Simulation summary

At the r²SCAN ΔSCF on r²SCAN+rVV10 geometries level, a C atom (bonded to 3 H and C; one of 2 alike) of intact adsorbed AlMe2(OiPr) on clean ($\bar{1}$11)-oriented monoclinic ZrO$_2$ surface (coverage = 0.75/nm2) (remark: its lab check passed, but had no case like this) shows a core-level C 1s binding energy (from the vacuum level of the adsorbate-free surface, calibrated to one measured line) of 289.75 eV.
At the PBEsol ΔSCF on r²SCAN+rVV10 geometries level, a C atom (bonded to H and 2 C; one of 3 alike) of intact adsorbed pyridine on aminated monoclinic HfO$_2$(001) (bridging NH$_2$: 3.8 nm⁻², bridging OH: 3.8 nm⁻²) (coverage = 0.95/nm2) (remark: its lab check passed, but had no case like this; the surface is metastable, as it has a lower form; less sure, as electrons probably drifted into a level that the hole pulls down) shows a core-level C 1s binding energy (from the vacuum level of the adsorbate-free surface, calibrated to one measured line) of 290.31 eV.
At the PBEsol ΔSCF on r²SCAN+rVV10 geometries level, a C atom (bonded to 3 H and Hf, and to Si of the surface) of intact adsorbed HfCp2Me2 on dried amorphous SiO2, with strained, exposed Si and 1.4 free OH per nm² (coverage 0.69 per nm²) (remark: its lab check passed, but had no case like this; one small patch, and a learned potential made the glass; the surface is metastable, as it has a lower form; partly dissociated, with a bond stretched by over 18%; at best metastable, as a reacted form is lower) shows a core-level C 1s binding energy (from the vacuum level of the adsorbate-free surface, calibrated to one measured line) of 291.05 eV.
According to r²SCAN ΔSCF on r²SCAN+rVV10 geometries, a C atom (in CH3; bonded to 3 H, and to Ga of the surface) of reacted GaMe3 (split into C2H6Ga (on O) and CH3 (on Ga)) on clean (010) surface of β-Ga$_2$O$_3$ (coverage = 0.73/nm2) (remark: its lab check passed, but had no case like this; the surface is metastable, as it has a lower form; other products may be lower) has a core-level C 1s binding energy (from the vacuum level of the adsorbate-free surface, calibrated to one measured line) of 289.16 eV.